Computed values

Task: estimate the rev-vdW-DF2 on r2SCAN+rVV10 geometries result for one Kr atom in Al2SiO5 with an amorphous structure (at one cell's bottleneck, in a ring of 3 Al, 3 Si and 6 O atoms, centred 2.19 Å from the nearest atom of the undisturbed glass, closest contact Kr to O 2.56 Å) (remark: not checked against measurements; a learned potential made the glass; bonds of the glass change; counted from a lower form of the glass).
Answer: overall diffusion barrier along the optimal minimum-energy path (MEP) through the glass, referenced to the lowest-energy site 2.63 eV

Q: What does rev-vdW-DF2 on r2SCAN+rVV10 geometries give for one Kr atom in LaAlO3 with an amorphous structure (at one cell's bottleneck, in a ring of 5 Al and 5 O atoms, centred 1.62 Å from the nearest atom of the undisturbed glass, closest contact Kr to O 2.56 Å) (remark: not checked against measurements; a learned potential made the glass; bonds of the glass change; a lower path may be missing; the energy may include a settling of the glass)?
A: The overall diffusion barrier along the optimal minimum-energy path (MEP) through the glass, referenced to the lowest-energy site is 3.33 eV.

Q: What does r2SCAN+rVV10 give for one He atom in Ta3N5 with an amorphous structure (remark: not checked against measurements; a learned potential made the glass; in some cells counted from a lower form of the glass)?
A: The overall diffusion barrier along the optimal minimum-energy path (MEP) through the glass, referenced to the lowest-energy site (5-cell median) is 1.64 eV and the zero-point-corrected migration barrier (maximum along the most favorable pathway through the glass, referenced to the deepest site, median of 5 simulation cells) is 1.68 eV.